Simulation summary

bare Mo(110), Cl atom (bonded to 3 Mo of the surface; one of 2 alike) of the adsorbed product of the step WCl4* → WCl3* + Cl* (earlier: WCl5 dissociates at its bond to Cl), coverage 0.89 per nm²; PBEsol ΔSCF on r2SCAN+rVV10 geometries (remark: its lab check passed, but had no case like this; the product may have lower forms); core-level Cl 2p3/2 binding energy (from the Fermi level, calibrated to one measured line): 199.36 eV
unmodified copper (111), ordered monolayer of the thiol C10H5F17S (R-SH → RS* + ½ H2, R = 1H,1H,2H,2H-perfluorodecyl), Γ = 3.64 molecules nm⁻², 2/cell; r2SCAN+rVV10 on rev-vdW-DF2 geometries (remark: not checked against measurements; without the metal adatoms that real thiolates bind); reaction energy per molecule (from the uncoated surface and the gas, negative if favourable): -2.17 eV
amorphous Al2O3 surface with an OH density of 7.2 nm⁻², reaction O-H* + Ti(NMe2)4 → O-Ti(NMe2)3* + HNMe2 (Ti(NMe2)4 = tetrakis(dimethylamido)titanium), lateral cell area 1.11 nm², under 10 Pa of gas; transition-state theory on HSE06-D3(BJ)//r2SCAN+rVV10 (remark: r2SCAN+rVV10 missed its lab check on sticking probabilities; one patch of a glass that a learned potential made; other bonds change too; the slab has a lower form); Arrhenius activation energy of the reaction from the adsorbed state (250 °C): 0.27 eV; log10 of the rate constant of the reaction from the adsorbed state in s⁻¹ (250 °C): 8.9; log10 of the reverse rate constant in s⁻¹ (250 °C): 11.2; log10 of the reaction probability per collision (250 °C): -0.3
amorphous Si3N4 with 4.3 NH2 and 4.3 NH per nm², reaction N-[C3H7Cl2Si]* + MoCl5 → N-MoCl4* + [C3H7Cl2Si]Cl at a full inhibitor layer of trichloro(propyl)silane (bound by Si(nPr)Cl3 + H* → SiC3H7Cl2* + HCl; 2.6 per nm²), 1.16 nm² cell, gas at 10 Pa; transition-state theory on optB88-vdW//r2SCAN+rVV10 (remark: not checked against measurements; from a constrained structure, not a true saddle; its edge-sharing tetrahedra may be unusually reactive; one patch of a glass that a learned potential made; the final products' energy is unknown; the slab has a lower form; with estimated vibrations); log10 of the net rate per site in s⁻¹, ignoring competing reactions (250 °C): -30.8; log10 of the net rate per site in s⁻¹, ignoring competing reactions (400 °C): -24.4; log10 of the net rate per site in s⁻¹, ignoring competing reactions (550 °C): -20.3
amorphous SiO2 surface with an OH density of 4.1 nm⁻², reaction [CH2O3S]H* + RuO4 → [CH2O3S]ORuO2(OH)* at a full inhibitor layer of methanesulfonic acid (bound by MeSO3H + OH* → CH3SO3* + H2O; 3.4 per nm²), lateral cell area: 1.45 nm²; r2SCAN+rVV10 (remark: an unconfirmed saddle; one patch of a glass that a learned potential made; the slab has a lower form); reacting H-O distance at the transition state: 1.09 Å; reacting C-O distance at the transition state: 2.26 Å; reacting C-H distance at the transition state: 1.52 Å
amorphous InGaZnO4 (a-InGaZnO4), O atom (bonded to 1 In and 2 Ga; 1.86 Å from the defect) at interstitial H (charge +1; as a hydroxyl; nearest metals Ga at 2.4 Å, Ga at 2.6 Å, In at 2.7 Å, In at 2.8 Å and In at 2.8 Å); LAK on r2SCAN geometries (remark: such values missed their lab check; a learned potential made the glass); quadrupole coupling C_Q of ¹⁷O: 4.58 MHz
ferroelectric orthorhombic hafnium oxide, oxygen divacancy (VO–VO), most stable configuration of each charge state; HSE06 (remark: the pair may not be bound; its two charges lie on unlike sites or axes; not checked against measurements); transition level above valence band (+4/+2): 3.69 eV
one germanium atom incorporated on the cobalt sublattice of CoSi at 0.1 Å below the Co/Si-terminated (100) face; rev-vdW-DF2 (remark: this method missed its lab check on pure metals; the clean slab may be magnetic); substitution energy (Ge taken from solid Ge, Co returned to ferromagnetic solid Co): 0.38 eV
formation of cyclo[CH(SiH)CHCHCHCH]* and H* from cyclo[CH(SiH2)CHCHCHCH]* on the NiSi(111) facet with Ni/Si termination; rev-vdW-DF2 (remark: not checked against measurements); reaction energy (each species adsorbed separately): -0.31 eV
SiH2(NHtBu)2 adsorbed on bare Si(100), with buckled dimers (p(2×2)), molecular adsorption, coverage 0.42 nm⁻²; r2SCAN+rVV10 (remark: at best metastable, as a reacted form is lower in r2SCAN+rVV10); deformation energy of the surface: 0.47 eV; deformation energy of the adsorbate: 0.70 eV; interaction energy of the deformed adsorbate and surface: -3.04 eV; nonlocal dispersion term of the adsorption energy: -0.67 eV
TaCl3(NC4H8) + Cl⁻ channel of DEA to gaseous TaCl4(NC4H8), ligand: pyrrolidino; r2SCAN-D4//ωB97X-D3(BJ) (remark: not checked against measurements); thermochemical threshold energy at 0 K: 0.47 eV
amorphous In-Ga-Zn oxide (In:Ga:Zn = 4:2:3), O atom (bonded to 2 In and 2 Zn; 2.66 Å from the defect) at interstitial H (charge -1; as H on metal; nearest metals In at 1.9 Å, In at 1.9 Å, Ga at 2.8 Å, Ga at 2.9 Å and In at 3.2 Å); r2SCAN (remark: not checked against measurements; a learned potential made the glass; usually not the lowest form at this charge; without the cell's charged background, about 0.2 eV higher per unit of positive charge; with the core hole its sign may differ); initial-state O 1s binding-energy shift (relative to its element's mean in the defect-free film): -0.78 eV; initial-state O 1s binding-energy shift (relative to the same atom without the defect): -0.25 eV
amorphous TiO2 surface with an OH density of 4.1 nm⁻², reaction O-H* + Hf(NMe2)4 → O-Hf(NMe2)3* + HNMe2 (Hf(NMe2)4 = tetrakis(dimethylamido)hafnium) at a full inhibitor layer of (dimethylamino)trimethylsilane (bound by SiMe3(NMe2) + H* → SiC3H9* + C2H7N; 3.4 per nm²), less one molecule per cell,, lateral cell area 1.46 nm², under 10 Pa of gas; transition-state theory on HSE06-D3(BJ)//r2SCAN+rVV10 (remark: not checked against measurements; one patch of a glass that a learned potential made; with estimated vibrations); log10 of the net rate per site in s⁻¹, ignoring competing reactions (150 °C): 3.8; log10 of the net rate per site in s⁻¹, ignoring competing reactions (250 °C): 2.0; log10 of the net rate per site in s⁻¹, ignoring competing reactions (350 °C): 0.7
gaseous Ge(vinyl)3⁻, singlet, anion of: trivinylgermanium; ωB97X-D3(BJ); Hirshfeld charge on the Ge atom: -0.06 e; least positive Hirshfeld charge on one vinyl ligand: -0.33 e; most positive Hirshfeld charge on one vinyl ligand: -0.29 e
atomic O adsorbed on Ru(0001); r2SCAN+rVV10//rev-vdW-DF2 (remark: the same calculation in rev-vdW-DF2 missed its lab check); formation energy (against H2O(g) and H2(g)): -0.72 eV
Ti on Zr's site in a stack of monoclinic ZrO2(010) between TiN(001) electrodes with 5.5 more O per nm², 3.1 Å from the electrode's outer plane at interface 1, in the monoclinic ZrO2, at a site bonded to 7 O, 9.2×10¹³ per cm²; r2SCAN (remark: one site in one model; another form of the defect shifts it differently; only its sign was checked against measurements); shift of the electron barrier (positive if the effective work function rises): -0.05 eV